Formula & System & Method & Remark & Initial-state In 1s binding-energy shift (relative to its element's mean in the defect-free film) [eV] & Initial-state In 1s binding-energy shift (relative to the same atom without the defect) [eV] \\
\hline
InGaZnO$_{4}$ in the amorphous phase & In atom (neighbours O at 2.08, 2.14, 2.21, 2.26 and 2.28 Å; H at 1.89 Å; nearest metal Zn at 3.02 Å; 1.89 Å from the defect) at an O vacancy holding two H (charge 0; as two H on metals; the missing O was bonded to 3 In and 1 Zn; nearest metals Zn at 1.9 Å, In at 2.2 Å, In at 2.2 Å, In at 2.3 Å and Zn at 3.0 Å) & r²SCAN & not checked against measurements; a learned potential made the glass; with the core hole its sign may differ & 0.03 & 0.07 \\
amorphous In-Ga-Zn oxide (In:Ga:Zn = 3:1:1) & In atom (bonded to 5 O; 3.62 Å from the defect) at an O vacancy holding one H (charge -1; as H on metal; the missing O was bonded to 3 In; nearest metals In at 1.8 Å, In at 2.0 Å, In at 2.5 Å, Zn at 2.6 Å and In at 3.6 Å) & r²SCAN & not checked against measurements; a learned potential made the glass; metals trap two of the electrons, and in HSE06 such forms are almost never as stable as charge +1; without the cell's charged background, about 0.2 eV higher per unit of positive charge; with the core hole its sign may differ & 0.07 & -0.09 \\
non-crystalline In–Ga–Zn oxide with [In]:[Ga]:[Zn] = 2:1:1 & In atom (bonded to 5 O; 2.70 Å from the defect) at interstitial H (charge -1; as H on metal; nearest metals Ga at 1.6 Å, Zn at 2.4 Å, In at 2.7 Å, In at 3.3 Å and In at 3.3 Å) & r²SCAN & not checked against measurements; a learned potential made the glass; usually not the lowest form at this charge; without the cell's charged background, about 0.2 eV higher per unit of positive charge; with the core hole its sign may differ & -0.23 & -0.33 \\